Calculated properties

| Formula | Space group | Case | Method | Remark | Spring constant for stretching between chlorine and the closest aluminum atom [eV/Å²] | Cl–Al stretching force constant for the 2nd to 3rd nearest Al atoms [eV/Å²] | Spring constant along the line from chlorine to the 4th closest aluminum atom [eV/Å²] |
|---|---|---|---|---|---|---|---|
| zincblende AlAs | F-43m | chlorine substituting for arsenic, charge +2 | DFT (r2SCAN) | rough, as an atom is too loosely held to be harmonic | -0.7 | -1.0 | -1.0 |